According to PBEsol, the trigonal Nb10Ge7(11-20) surface in P-31m, trigonal (7.8 Å film) has a work function of 4.10 eV.
At the HSE06 level, the orthorhombic Ti6CO2(001) surface in Pnnm, orthorhombic (17.8 Å film) shows a work function of 3.03 eV.
According to HSE06, the rhombohedral Al2NiSr(11-20) surface in R3m, rhombohedral (4.2 Å film) has a work function of 3.50 eV.
According to PBEsol+SOC, the tetragonal CoSc2Mg2(101) surface in I4/mmm, tetragonal (12.3 Å film) has a work function of 3.07 eV.
At the PBEsol level, the rhombohedral Si4C3Sn(11-20) surface in R3m, rhombohedral (5.0 Å film) shows a work function of 4.86 eV.
According to r2SCAN+SOC, the monoclinic ZnPdMg3(110) surface in C2/m, monoclinic (8.7 Å film) has a work function of 3.51 eV.
At the rev-vdW-DF2 level, the tetragonal Sn2Co4YGe4(100) surface in I-42m, tetragonal (9.8 Å film) shows a work function of 4.68 eV.
According to r²SCAN, the (001) surface of CoPt in P4/nmm (14.4 Å film) has a work function of 5.51 eV.
According to PBEsol, the tetragonal AlMn2Mo(110) surface in P4/mmm, tetragonal (8.3 Å film) has a work function of 4.82 eV.
According to HSE06, the tetragonal Rh3Nb2Mg(110) surface in P4/mmm, tetragonal (8.3 Å film) has a work function of 4.41 eV.
According to TASK, the tetragonal PdSrSb(100) surface in I41md, tetragonal (4.5 Å film) has a work function of 2.58 eV.
According to r²SCAN, a film, in (100) orientation, of Sn2InPdBa (about 10 Å thick (on the ordered crystal's own axes), with Al for the outermost In) has a work function of 3.63 eV.
At the r2SCAN+SOC level, the monoclinic Ag2Ca4Sr(100) surface in P21/m, monoclinic (7.7 Å film) shows a work function of 3.00 eV.
At the HSE06 level, a film, in (11-20) orientation, of Ag2Sc2C (about 10 Å thick (on the ordered crystal's own axes), with Lu for the outermost Sc) (remark: doubtful: this k-mesh is coarse for a metal) shows a work function of 2.83 eV.
At the optB88-vdW level, the (100) surface of Zr2Nb in P4/nmm (8.3 Å film) shows a work function of 3.52 eV.
At the r²SCAN level, the tetragonal PtV7(100) surface in I4/mmm, tetragonal (10.5 Å film) shows a work function of 4.76 eV.
At the r²SCAN level, the tetragonal HgPt(110) surface in P4/mmm, tetragonal (8.4 Å film) (remark: doubtful) shows a work function of 4.75 eV.
At the r2SCAN+rVV10 level, the orthorhombic CuNiYLa(110) surface in Amm2, orthorhombic (8.5 Å film) shows a work function of 2.58 eV.
According to r²SCAN, a film, in (001) orientation, of HfNiAs2 (about 13 Å thick (on the ordered crystal's own axes), with Sb for the outermost As) has a work function of 4.51 eV.
At the HSE06 level, the orthorhombic ReUB4(010) surface in Cmmm, orthorhombic (13.9 Å film) shows a work function of 3.11 eV.
At the HSE12s level, the (10-10) surface of Zr3PtCu2Al3 in P-62m (5.7 Å film) shows a work function of 3.18 eV.
At the r²SCAN level, the hexagonal Ni3Co(11-20) surface in P-6m2, hexagonal (7.4 Å film) shows a work function of 4.27 eV.
At the vdW-DF3-opt2 level, the (11-20) surface of Si4C in R-3m (3.5 Å film) (remark: doubtful) shows a work function of 4.79 eV.
According to r2SCAN+SOC, the (101) surface of CrAl4 in I4/m (12.1 Å film) (remark: doubtful) has a work function of 4.22 eV.
According to PBEsol+D3(BJ), the tetragonal SnZn2Mg3(110) surface in P4/mmm, tetragonal (11.7 Å film) has a work function of 3.97 eV.
According to HSE06, the tetragonal Nb5Ta4Ti(110) surface in P4/mmm, tetragonal (9.3 Å film) has a work function of 4.83 eV.
According to r²SCAN, the (001) surface of Pt2Cu in Pnma (12.2 Å film) has a work function of 5.04 eV.
At the HSEsol level, the (100) surface of CaVAs2O8 in C2/m (12.0 Å film) shows a work function of 6.86 eV.
At the LDA level, the rhombohedral V2CS(11-20) surface in R-3m, rhombohedral (6.1 Å film) (remark: doubtful) shows a work function of 4.21 eV.
According to HSE06, a film, in (100) orientation, of AlMoSb (about 9 Å thick, with Tl for the outermost Al) has a work function of 4.08 eV.
At the BEEF-vdW level, the tetragonal SnCuAg(100) surface in I4/mmm, tetragonal (4.1 Å film) shows a work function of 4.41 eV.
According to PBEsol, the tetragonal NiLaGe(100) surface in P4/nmm, tetragonal (4.2 Å film) has a work function of 2.95 eV.